Simulation summary

gas-phase reaction [Y(NHMe)3]2 → 2 Y(NHMe)3 by a collision-limit estimate on r2SCAN-D4//PBE0-D3(BJ) (remark: not checked against measurements) → log10 of an upper bound on the high-pressure rate constant in s⁻¹ (300 °C) -2.5, log10 of an upper bound on the high-pressure rate constant in s⁻¹ (400 °C) 0.8
B4 zinc monoxide, Ga_Zn-V_O complex, net spin 1 μB at charge +2 and 0 μB at charge +1 by r²SCAN (remark: one charge is never the lowest (negative U); the pair isn't bound at some charges; one charge would lose its carrier to a band; such energies were too low in their lab check) → vertical emission energy if radiative (electron capture at charge +2) 0.31 eV, vertical photoionization energy (hole release from charge +2) 0.95 eV
zinc-blende ZnS (F-43m), Pb_Zn defect, charge +2, atom: Zn with 4 S at 2.30 to 2.42 Å, 3.9 Å from the defect by r²SCAN → Bader charge of Zn (ground state) 0.94 e, change in the Bader charge of Zn (from the perfect crystal) 0.00 e
aqueous [TiCl5(H2O)]⁻/[TiCl5(H2O)]²⁻ couple by LC-ωPBE-D3(BJ)/SMD//B3LYP-D4 with no outer waters and a literature proton hydration energy (remark: the same calculation in ωB97M-V/SMD missed its lab check; the method's mean absolute error on like measurements is 0.44 V) → standard reduction potential vs SHE 0.42 V
the reaction AlH2I* → AlHI* + H* on Al-terminated Ni2Al3(10-11) by optB88-vdW//rev-vdW-DF2 (remark: this method puts whole depositions too far uphill) → reaction energy (each species adsorbed separately) 0.13 eV
4H-carborundum (P63mc), Cl_C-Ga_Si complex, 4H polytype, charge +1, spin 1/2, on the hexagonal site of C and the hexagonal site of Si, about Cs symmetry, nucleus: Cl with 3 Si at 2.22 to 2.47 Å and 1 Ga at 2.36 Å, part of the defect, 2.47 Å from the atom with the most spin by PBEsol on HSE06 geometries (remark: the isotropic part lacks core polarization; in a test radical the isotropic part was over 25% off the all-electron value) → isotropic ³⁵Cl hyperfine coupling a 76.2 MHz, axial ³⁵Cl hyperfine coupling b (A∥ = a + 2b) 1.79 MHz
polar orthorhombic hafnium(IV) oxide (Pca21), Al_Hf-Ti_Hf complex, charge 0, spin 1/2, about C1 symmetry, nucleus: Al with 6 O at 1.88 to 2.03 Å, part of the defect, 1.88 Å from the atom with the most spin by r2SCAN on HSE06 geometries (remark: a lower, rearranged state exists; the electron may be partly the host's own; the isotropic part lacks core polarization) → isotropic ²⁷Al hyperfine coupling a -28.5 MHz, axial ²⁷Al hyperfine coupling b (A∥ = a + 2b) 1.01 MHz
OH-terminated amorphous SiO2 (4.1 OH nm⁻²), band of the O-H stretch of OH bonded to Si (one mode per cell) at the reacting site before the step O-H* + O-Hf(OH)3* → (O)2Hf(OH)2* + H2O (earlier: HfCl4 binds at O-H and loses Cl as HCl, then H2O replaces the grafted group's Cl with OH, releasing HCl (three times)), 1.5 nm² cell by rev-vdW-DF2 (remark: not checked against measurements; one small patch, and a learned potential made the glass) → infrared intensity (per cell, field normal to the surface) 18 km/mol
ordered Hf0.5Zr0.5O2 (Pc), Ga_Hf-N_O complex, polar orthorhombic phase, Hf and Zr in alternate (001) planes, charge +2, on the O site with 2 Hf at 2.12 to 2.24 Å and 2 Zr at 2.15 to 2.26 Å, atom: N with 2 O at 1.44 to 1.47 Å, 1 Ga at 1.96 Å and 2 Zr at 2.44 to 2.84 Å, part of the defect by r²SCAN → Bader charge of N (ground state) -0.22 e
N_O in amorphous Ga-Zn oxide (Ga:Zn = 1:1), at an O site originally bonded to Ga at 1.86 Å, Ga at 1.87 Å, Zn at 1.93 Å by r²SCAN (remark: a learned potential made the glass; not checked against measurements, and a related check on crystals missed; one site in one model) → reaction energy of filling the O vacancy (negative if favourable) (from ½N2, charge 0 when empty and -1 when filled, Fermi level at the conduction band minimum) 0.14 eV, reaction energy of filling the O vacancy (negative if favourable) (from ½N2, charge +2 when empty and -1 when filled, Fermi level at the conduction band minimum) -0.64 eV
amorphous 1:2:1 indium-gallium-zinc oxide, O atom (bonded to 1 In, 1 Ga and 1 Zn; 3.73 Å from the defect) at an O vacancy (charge +2; the missing O was bonded to 1 In, 1 Ga and 2 Zn; nearest metals Ga at 2.5 Å, In at 2.6 Å, Zn at 2.6 Å, Zn at 3.4 Å and Ga at 3.5 Å) by r²SCAN (remark: such values missed their lab check; a learned potential made the glass) → quadrupole coupling C_Q of ¹⁷O 5.60 MHz, field-gradient asymmetry η 0.55
sinoite (disilicon dinitride oxide), Co_Si defect, charge +1, spin 3, about C1 symmetry, nucleus: Si with 1 O at 1.61 Å and 3 N at 1.71 to 1.76 Å, 3.22 Å from the atom with the most spin, mean of 2 alike by HSE06 → net spin on the atom (in its Voronoi cell) 0.006 electrons, net s spin on the atom (in its PAW sphere) -0.003 electrons, net p spin on the atom (in its PAW sphere) -0.005 electrons, net d spin on the atom (in its PAW sphere) 0.005 electrons